Calculated properties

SiC (F-43m), Sn on Si's site at the coherent twin boundary on (111), a rotation twin, charge 0 | HSE06 on r2SCAN geometries (remark: not checked against measurements) | segregation energy (on the site nearest the fault plane, negative if bound) -0.041 eV
Ru (P63/mmc), interstitial C at the coherent twin boundary on (10-11) | PBEsol on r2SCAN geometries (remark: not checked against measurements) | segregation energy (on the lowest site in the fault, negative if bound) -0.420 eV
cubic Cu (Fm-3m, #225), O interstitial at the (111) CTB | r2SCAN (remark: not checked against measurements) | segregation energy (on the lowest site in the fault, negative if bound) -0.148 eV